Calculated properties

## Gd3O6Y (10-11) surface (space group R-3), top layer a half-occupied layer of Gd, then O and O, from the bulk band edges
r2SCAN results
E_vac − E_CBM: 0.8 eV